Computed values

[PBEsol] α-cristobalite SiO2(101) with 4.9 single silanols per nm², band of the symmetric Si-C stretch of CH3 bonded to Si (mixed with the motion of the slab's own bonds; symmetric Si-O stretch of O bonded to two Si; one mode per cell) at the reacting site after the step O-H* + SiMe3(OEt) → O-SiMe2(OEt)* + CH4, 1.6 nm² cell (remark: not checked against measurements; the product may have lower forms; less sure, as it couples to atoms that were held): infrared intensity (per cell, field normal to the surface) = 6.8 km/mol